Calculated properties

ZrMoO5 (space group C2/c), Cl_O defect (site 2 of 3), substituted fraction x = 1/20
functional: mTASK
total spin magnetic moment of the cell: 0.997 Bohr magnetons
maximum site-projected spin moment: 0.860 Bohr magnetons

M'-type lutetium orthotantalate, Pd_Lu defect, substituted fraction x = 1/4
functional: r2SCAN
total spin magnetic moment of the cell: 1 Bohr magnetons
maximum site-projected spin moment: 0.639 Bohr magnetons

Mo3VTe8 (space group P-6m2), Sb_Te defect (site 3 of 4), substituted fraction x = 1/24
functional: r2SCAN
remark: doubtful: the moment doesn't fit the electron count, so bands are partly filled on this k-mesh
total spin magnetic moment of the cell: 2.875 Bohr magnetons
maximum site-projected spin moment: 1.245 Bohr magnetons

TeAsCl, O substituting for Cl in a sheet, 1 in 12
functional: HSE06
remark: doubtful
total spin magnetic moment of the cell: 1 Bohr magnetons

RbTaP2O8 (space group C2/m), N_O defect (site 2 of 3), substituted fraction x = 1/24
functional: PBEsol
total spin magnetic moment of the cell: 1 Bohr magnetons
maximum site-projected spin moment: 0.530 Bohr magnetons

GaAlS3 (space group P1), neutral Al vacancy (4-fold site), 30-atom cell
functional: r2SCAN
total spin magnetic moment of the cell: 0.999 Bohr magnetons
maximum site-projected spin moment: 0.375 Bohr magnetons

KICl2 (space group R-3m), Te substituting for I, 1 in 7
functional: rVV10
total spin magnetic moment of the cell: 1 Bohr magnetons
maximum site-projected spin moment: 0.413 Bohr magnetons

γ-Sr2GeSe4, As_Se defect (3-fold site), substituted fraction x = 1/16
functional: r2SCAN
total spin magnetic moment of the cell: 1 Bohr magnetons
maximum site-projected spin moment: 0.392 Bohr magnetons

ordered Cs1.5Na1.5As (space group R-3m), Pb_Na defect, substituted fraction x = 1/12
functional: PBEsol
remark: doubtful: the moment doesn't fit the electron count, so bands are partly filled on this k-mesh
total spin magnetic moment of the cell: 2.75 Bohr magnetons
maximum site-projected spin moment: 0.404 Bohr magnetons

selenious anhydride (space group Pmc21), Ga_Se defect (site 2 of 2), substituted fraction x = 1/8
functional: rVV10
total spin magnetic moment of the cell: 1 Bohr magnetons
maximum site-projected spin moment: 0.763 Bohr magnetons

Mg2Si (space group Fm-3m), Zr substituting for Mg, 2.5% Zr
functional: r2SCAN
remark: doubtful: the moment doesn't fit the electron count, so bands are partly filled on this k-mesh
total spin magnetic moment of the cell: 1.001 Bohr magnetons
maximum site-projected spin moment: 0.334 Bohr magnetons

Ti2Ta2Co (space group I4/mmm), Ti_Ta⁰ defect, calculated in a cell of 25 atoms
functional: SOGGA
remark: doubtful
total spin magnetic moment of the cell: 1.139 Bohr magnetons

wurtzite-derived Mg2PN3, In_P defect, substituted fraction x = 1/8
functional: PBEsol+D3(BJ)
total spin magnetic moment of the cell: 1.999 Bohr magnetons
maximum site-projected spin moment: 0.337 Bohr magnetons

ordered ZnS0.5Se0.5 (space group Pmc21), V_Zn⁰ defect (site 1 of 4), calculated in a cell of 32 atoms
functional: HSE06
remark: doubtful
total spin magnetic moment of the cell: 2 Bohr magnetons

Y2H2BrI3 (space group P3m1), neutral I vacancy (site 1 of 3), 32-atom cell
functional: rev-vdW-DF2
total spin magnetic moment of the cell: 1 Bohr magnetons
maximum site-projected spin moment: 0.146 Bohr magnetons

MgHgZn2S4 (space group I-42m), Sb substituting for S, 1 in 16
functional: r2SCAN
remark: doubtful
total spin magnetic moment of the cell: 0.333 Bohr magnetons
maximum site-projected spin moment: 0.091 Bohr magnetons